Compound; Symmetry; Case; Theory; Remark; Result; lab value
Co2Ni2Cu; -; (10-10)-oriented film, about 8 Å thick (on the ordered crystal's own axes); HSE06; -; calculated bandgap 0.00 eV; -
V4ZnAlC2; Amm2, no. 38; -; PBEsol; -; volume 11.7 Å^3/atom; -
PbO; I4/m, no. 87; Li_{Pb} center, 1 in 12; r2SCAN; -; "calculated widest band gap in the vicinity of the Fermi level 1.606 eV; calculated energy gap between occupied and unoccupied states 0.000 eV"; undoped PbO (α, P4/nmm): band gap 1.96 eV (direct)
UBi2; P4/nmm; (001) surface, 8.8 Å film; PBEsol; not the ground state; "density of electronic states g(E) within roughly 0.2 eV on either side of the Fermi level 2.733 states/eV per atom; spin polarization near the Fermi level 75.04 %; largest atomic spin magnetic moment 2.103 Bohr magnetons"; -
CaMg3F8; Immm, no. 71; -; HSE06; -; B0 89 GPa; -
Hf2ZrS4Se2; -; neutral Hf vacancy (site 2 of 2) in a sheet, 36-atom cell; N12-SX; doubtful; E_vac − E_CBM 6.57 eV; -
LaPd; P21/m, no. 11; -; LAK; -; density of electronic states g(E) within roughly 0.4 eV on either side of the Fermi level 0.746 states/eV per atom; -
geikielite (MgTiO3); R-3; Cu substituting for Ti, 12.5% Cu; PBEsol+DMFT; -; "largest paramagnetic-state d-shell local moment at long times 0.461 Bohr magnetons; highest instantaneous on-site magnetic moment of the d electrons 0.991 Bohr magnetons"; -